Simulation summary

compound; case; theory; remark; result
solid Ga(C5H10NOS)(Et)2 (C5H10NOS has SMILES CCN(CC)C(=O)[S-]); molecular crystal, space group P21/c, 4 formula units per primitive cell, hypothetical packing copied from the In analogue; r2SCAN+rVV10//rev-vdW-DF2; the same calculation in rev-vdW-DF2 missed its lab check on differences between like compounds; "static-lattice sublimation energy 113.0 kJ mol⁻¹; Δ_subH at 298 K (approximated by static Δ_subE − 2RT) 108.0 kJ mol⁻¹"
solid Ni(C6H9O2)2 (C6H9O2 has SMILES CC(=O)C(C)=C(C)[O-]); molecular crystal, space group P-1, 1 formula unit per primitive cell; r2SCAN-D4//rev-vdW-DF2; "the same calculation in rev-vdW-DF2 missed its lab check on differences between like compounds; a free molecule has an imaginary mode"; "static-lattice sublimation energy 133.5 kJ mol⁻¹; enthalpy of sublimation at 298 K 128.3 kJ mol⁻¹; DFT-D4 dispersion term in the electronic sublimation energy 74.2 kJ mol⁻¹"